Computed values

Crystal; Symmetry; System; Functional; Result
Al₂NiPt₃; #12; silver substitutional on platinum (Ag_{Pt}) (next to 6 Al, 2 Ni and 4 Pt), substituted fraction x = 1/18; SOGGA; density of states within about 0.4 eV of the Fermi energy 0.386 states/eV per atom
Mn₂VNb; #123; magnesium substitutional on manganese (Mg_{Mn}), 12.5% Mg doping; v2-sregTM; density of states within about 0.4 eV of the Fermi energy 0.601 states/eV per atom
Pt₅TiP; #123; zirconium substitutional on titanium (Zr_{Ti}), substituted fraction x = 1/4; SCAN+rVV10; density of states within about 0.4 eV of the Fermi energy 0.504 states/eV per atom
Ru2RhCo3Al6; Pm; neutral Co vacancy (site 2 of 3), 36-atom cell; HSE; density of states within about 0.4 eV of the Fermi energy 0.190 states/eV per atom
Ga₃Ir₂Ti₃; #189; neutral gallium-on-titanium antisite defect (Ga_{Ti}), periodic cell with 24 atoms; r²SCAN+SOC; density of states within about 0.4 eV of the Fermi energy 0.436 states/eV per atom
ordered Sr₀.₇₅Ca₀.₂₅Ag; #123; lead substitutional on silver (Pb_{Ag}), substituted fraction x = 1/16; HSE; density of states within about 0.4 eV of the Fermi energy 0.564 states/eV per atom
Al₈C₃N₄; #166; boron substitutional on carbon (B_{C}) (6-fold site), substituted fraction x = 1/9; GGA-PBEsol; density of states within about 0.4 eV of the Fermi energy 0.074 states/eV per atom
Al₄Pd₃Y₂Mg; #115; neutral palladium vacancy (V_{Pd}) (8-fold site), periodic cell with 40 atoms; GGA-PBEsol; density of states within about 0.4 eV of the Fermi energy 0.582 states/eV per atom
Al₅Ba₅Si; #187; lanthanum substitutional on barium (La_{Ba}) (5-fold site), substituted fraction x = 1/15; HSE; density of states within about 0.4 eV of the Fermi energy 0.301 states/eV per atom
ScRh3Si7; R-3c; -; optB88-vdW; density of states within about 0.4 eV of the Fermi energy 0.233 states/eV per atom
InSc₂Si₂; #127; -; GGA-PBEsol; "density of states within about 0.4 eV of the Fermi energy 0.445 states/eV per atom; Voigt–Reuss–Hill shear modulus 63.25 GPa; isotropic Young's modulus in the Voigt–Reuss–Hill (VRH) scheme 155.7 GPa; C11 163.2 GPa; C12 75.38 GPa; C13 57.34 GPa"
ZrPdZn11; P-1; neutral Zn vacancy (next to 2 Pd and 8 Zn), 26-atom cell; r²SCAN; density of states within about 0.4 eV of the Fermi energy 0.333 states/eV per atom
Zn₂Au₂Sr; #139; cadmium substitutional on zinc (Cd_{Zn}), 25% Cd doping; r²SCAN; density of states within about 0.4 eV of the Fermi energy 0.388 states/eV per atom
Au3Cu; Pm-3m; Mn substituting for Cu, 12.5% Mn; HSE; "density of states within about 0.4 eV of the Fermi energy 0.254 states/eV per atom; DOS spin polarization near E_F -1.63 %; total magnetic moment per cell 4.88 μB; highest spin moment of any atom 4.615 μB"
CoAg; P-3m1; -; WC; "density of states within about 0.4 eV of the Fermi energy 0.705 states/eV per atom; DOS spin polarization near E_F -55.41 %; highest spin moment of any atom 1.775 μB"
Mg₄As₃; #220; neutral magnesium self-interstitial (Mgᵢ), periodic cell with 56 atoms; optB88-vdW; density of states within about 0.4 eV of the Fermi energy 0.302 states/eV per atom